{"formula": "Sn5Ge5Si6", "sg": "No. 8", "case": "substitutional Sb on the Ge site (site 2 of 5), Sb doping level: 10%", "xc": "PBEsol+D3", "computed E_gap (HOMO-LUMO) [eV]": 0.000}
{"formula": "RuAl2", "sg": "No. 139", "case": "substitutional Sb on the Al site, 1/32 substitution", "xc": "r²SCAN", "computed E_gap (HOMO-LUMO) [eV]": 0.000}
{"formula": "In4GaAlN6", "sg": "P3", "case": "neutral N interstitial, 36-atom cell", "xc": "r2SCAN+D3(BJ)", "computed E_gap (HOMO-LUMO) [eV]": 0.000}
{"formula": "LiSn2BiSe4", "sg": "P2/m", "case": "Hf substituting for Bi, 1 in 4", "xc": "HSE06", "computed E_gap (HOMO-LUMO) [eV]": 0.000}
{"formula": "In5Ga3As5Sb3", "sg": "No. 8", "xc": "GGA-PBEsol", "computed E_gap (HOMO-LUMO) [eV]": 0.000}
{"formula": "Bi3InSe6", "sg": "Cm", "case": "Ge substituting for Bi (site 1 of 3), 1 in 9", "xc": "HSE06+D3(BJ)", "computed E_gap (HOMO-LUMO) [eV]": 0.000}
{"formula": "In3Ga3AlSb7", "sg": "No. 8", "case": "substitutional Cd on the In site (site 2 of 3), 1/9 substitution", "xc": "GGA-PBEsol", "computed E_gap (HOMO-LUMO) [eV]": 0.000}
{"formula": "Sn2Ge6Se7Te", "sg": "No. 6", "case": "neutral vacant Ge site (site 5 of 6), 32 atoms/cell", "xc": "LDA", "remark": "doubtful: the cells may differ in a second way, such as a distortion that only some of them made, so their differences needn't come from the stated change", "computed E_gap (HOMO-LUMO) [eV]": 0.000}
{"formula": "Sb4Te3", "sg": "No. 12", "case": "substitutional Mn on the Sb site (site 4 of 4), 1/24 substitution", "xc": "sX-LDA", "remark": "doubtful: the moment doesn't fit the electron count, so bands are partly filled on this k-mesh", "computed E_gap (HOMO-LUMO) [eV]": 0.000, "total spin moment per cell [Bohr magnetons]": 4.501, "max. atomic spin moment ms [Bohr magnetons]": 4.687}
{"formula": "Ga5Al2As6Sb", "sg": "R3m", "xc": "BEEF-vdW", "computed E_gap (HOMO-LUMO) [eV]": 0.000}
{"formula": "SnSiGe2", "sg": "Pmc21", "case": "Nb substituting for Sn (site 2 of 2), 1 in 8", "xc": "BEEF-vdW", "computed E_gap (HOMO-LUMO) [eV]": 0.000}
{"formula": "Rb2AgCoCl6", "sg": "No. 225", "case": "substitutional S on the Cl site, 1/24 substitution", "xc": "HSE06", "computed E_gap (HOMO-LUMO) [eV]": 0.000, "total spin moment per cell [Bohr magnetons]": 13, "max. atomic spin moment ms [Bohr magnetons]": 2.965}
{"formula": "Mg6ZrS8", "sg": "No. 139", "case": "substitutional P on the S site (6-fold site), 1/16 substitution", "xc": "mBJ", "computed E_gap (HOMO-LUMO) [eV]": 0.000}
{"formula": "HfSiC2", "sg": "No. 186", "case": "substitutional Al on the Si site (site 1 of 2), Al doping level: 8.33%", "xc": "HSE06", "computed E_gap (HOMO-LUMO) [eV]": 0.000}
{"formula": "pseudowollastonite-type SrSiO3", "case": "substitutional Co on the Si site (site 2 of 2), 1/6 substitution", "xc": "HSE06", "computed E_gap (HOMO-LUMO) [eV]": 2.575, "total spin moment per cell [Bohr magnetons]": 3, "max. atomic spin moment ms [Bohr magnetons]": 2.170}
{"formula": "epsilon-InSe", "sg": "P-6m2", "case": "Cr substituting for In (site 1 of 2), 25% Cr", "xc": "HSE06", "remark": "doubtful: the moment doesn't fit the electron count, so bands are partly filled on this k-mesh", "computed E_gap (HOMO-LUMO) [eV]": 0.000, "total spin moment per cell [Bohr magnetons]": 3.875, "max. atomic spin moment ms [Bohr magnetons]": 3.531}